Computed values

When a (110) film of La5ScZn4 (about 8 Å thick, with Cd for the outermost Zn) is calculated with optPBE-vdW, the density of states within about 0.2 eV of the Fermi energy is 1.224 states/eV per atom.
We ran OFR2 on the (110) surface of RhPt (I41/amd) (6.8 Å film) and found that its density of states within about 0.2 eV of the Fermi energy is 1.730 states/eV per atom.
We ran DFT-HSE06 on the (010) surface plane of Sr₂Ga₂Ge (C2/m, #12) (8.4 Å film) and found that its density of states within about 0.2 eV of the Fermi energy is 0.460 states/eV per atom.
When the (110) surface plane of NbMnFeAl (F4̄3m, #216) (4.2 Å film) is calculated with TASK, the density of states within about 0.2 eV of the Fermi energy is 0.584 states/eV per atom, the spin polarization around the Fermi energy is -33.52 % and the maximum local spin moment is 3.432 μB.
When the (100) surface plane of TaNb₆Mo₂ (C2/m, #12) (19.5 Å film) is calculated with WC, the density of states within about 0.2 eV of the Fermi energy is 1.055 states/eV per atom.
We ran DFT-PBEsol on Ca₂Cu₂Si (C2/c, #15) and found that its density of states within about 0.2 eV of the Fermi energy is 0.360 states/eV per atom, its G_VRH is 32.11 GPa, its E_Hill is 82.29 GPa, its isotropic Poisson ratio (VRH) is 0.282, its aggregate compressional wave velocity VP is 5.071 km/s and its speed of sound (shear waves, polycrystal) is 2.796 km/s.
When the (101) surface plane of WNi₃Zn₂ (P4/mmm, #123) (12.9 Å film) is calculated with DFT-r2SCAN, the density of states within about 0.2 eV of the Fermi energy is 0.557 states/eV per atom.
We ran DFT-HSE06 on TiZn3 (P63/mmc) and found that its density of states within about 0.2 eV of the Fermi energy is 0.350 states/eV per atom.
When the (101̄0) surface plane of LaNi₂Ga (P6₃/mmc, #194) (14.4 Å film) is calculated with r2SCAN+rVV10, the density of states within about 0.2 eV of the Fermi energy is 0.678 states/eV per atom.
We ran optB88-vdW on the (101) surface plane of Zr₂Co₂Cu (P4/mbm, #127) (12.2 Å film) and found that its density of states within about 0.2 eV of the Fermi energy is 0.904 states/eV per atom.
We ran DFT (LDA) on the (110) surface plane of NiAl₅ (P4/mmm, #123) (7.9 Å film) (remark: doubtful) and found that its density of states within about 0.2 eV of the Fermi energy is 0.463 states/eV per atom.
When the (101̄0) surface plane of Mn₂Fe₃Al₄ (P3̄m1, #164) (3.5 Å film) is calculated with DFT-PBEsol, the density of states within about 0.2 eV of the Fermi energy is 0.967 states/eV per atom, the spin polarization around the Fermi energy is -23.04 % and the maximum local spin moment is 3.402 μB.
We ran DFT-HSE06 on a thin film exposing the (001) face of Y₃Cu₂Zn₄ (about 8 Å thick (on the ordered crystal's own axes)) and found that its density of states within about 0.2 eV of the Fermi energy is 0.763 states/eV per atom.
We ran DFT-HSE06 on the (101) surface plane of gamma-CuTi-type TiAg (13.5 Å film) (remark: doubtful) and found that its density of states within about 0.2 eV of the Fermi energy is 0.424 states/eV per atom.
We ran DFT-HSE06 on the (100) surface of PdAuAg4 (C2/m) (8.5 Å film) and found that its density of states within about 0.2 eV of the Fermi energy is 0.240 states/eV per atom.
We ran BEEF-vdW on the (001) surface plane of FeZn₂ (I4₁/amd, #141) (21.8 Å film) and found that its density of states within about 0.2 eV of the Fermi energy is 0.594 states/eV per atom, its spin polarization around the Fermi energy is -46.95 % and its maximum local spin moment is 2.259 μB.
When SrCaNi₃ (P3m1, #156) is calculated with DFT-PBEsol, the density of states within about 0.2 eV of the Fermi energy is 0.867 states/eV per atom, the G_VRH is 21.24 GPa, the E_Hill is 54.57 GPa, the c11 is 131.1 GPa, the c12 is 42.66 GPa and the c13 is 8.15 GPa.
We ran SCAN+rVV10 on the (101̄0) surface plane of Y₃PTe₂ (P3̄m1, #164) (3.6 Å film) (remark: doubtful) and found that its density of states within about 0.2 eV of the Fermi energy is 0.648 states/eV per atom.
When AgCu6 (Immm) is calculated with DFT-PBEsol, the density of states within about 0.2 eV of the Fermi energy is 0.278 states/eV per atom, the G_VRH is 48.06 GPa, the E_Hill is 130.8 GPa, the isotropic Poisson ratio (VRH) is 0.361, the aggregate compressional wave velocity VP is 4.807 km/s and the speed of sound (shear waves, polycrystal) is 2.242 km/s.
We ran DFT (LDA) on the (101) surface of Fe3B2 (P4/mbm) (7.5 Å film) and found that its density of states within about 0.2 eV of the Fermi energy is 0.836 states/eV per atom, its spin polarization around the Fermi energy is -28.93 % and its maximum local spin moment is 2.349 μB.
When Ga₂Sn₂Bi (P4/mbm, #127) is calculated with MS1, the density of states within about 0.2 eV of the Fermi energy is 0.462 states/eV per atom.
We ran mTASK on the (100) surface plane of BaFeRhAs₂ (I4̄m2, #119) (4.0 Å film) (remark: doubtful) and found that its density of states within about 0.2 eV of the Fermi energy is 0.233 states/eV per atom and its spin polarization around the Fermi energy is 75.11 %.
We ran DFT-r2SCAN on the (001) surface plane of Zr₅Ni₂ (C2/c, #15) (9.3 Å film) and found that its density of states within about 0.2 eV of the Fermi energy is 1.078 states/eV per atom.
When Ti₂Ta₂NbRu₅ (P4/mmm, #123) is calculated with HISS, the density of states within about 0.2 eV of the Fermi energy is 0.294 states/eV per atom.